Crystal; Case; Method; Remark; Result
RhCp-covered Rh (100) surface; 1.82 nm² cell; optB88-vdW//rev-vdW-DF2; "not checked against measurements; at best metastable in rev-vdW-DF2"; average formation energy per adsorbate at a coverage of 4.4 nm⁻², relative to bulk Rh and gas-phase CH₄ and H₂ 4.89 eV
H adlayer on the Al-terminated Ni₂Al₃(101̄1) surface; 1.21 nm² cell; rev-vdW-DF2; "not checked against measurements; lies above a mixture of thinner and denser layers in rev-vdW-DF2"; "mean formation energy per adsorbate at 6.6 per nm², against H₂(g) -0.20 eV; mean formation energy per adsorbate at 8.3 per nm², against H₂(g) -0.20 eV"
adsorbed NH₂ layer on ZrAl₃(110) (D0₂₃ structure, Al-terminated); 1.47 nm² cell; r²SCAN+rVV10//rev-vdW-DF2; not checked against measurements; "adlayer formation energy per adsorbate at 0.7/nm², with gaseous NH₃ and H₂ as reference states -1.63 eV; adlayer formation energy per adsorbate at 2.0/nm², with gaseous NH₃ and H₂ as reference states -1.60 eV; adlayer formation energy per adsorbate at 4.1/nm², with gaseous NH₃ and H₂ as reference states -1.25 eV; adlayer formation energy per adsorbate at 6.1/nm², with gaseous NH₃ and H₂ as reference states -1.06 eV"
an adlayer of CH3O on Ir(100); 1.19 nm² cell; optB88-vdW//rev-vdW-DF2; a forced packing, past saturation; average formation energy ΔE_form per adsorbed species at 10.9 adsorbates/nm², with gaseous CH₄, H₂O and H₂ as references 1.31 eV